Task: estimate the SCAN+rVV10 result for ZnSn2Sb2 (P3m1).
Answer: mean atomic volume 27.0 Å³ per atom

Q: What does DFT (r2SCAN) give for Zn2AgSc (Fm-3m)?
A: The formation energy per atom is -0.29 eV/atom.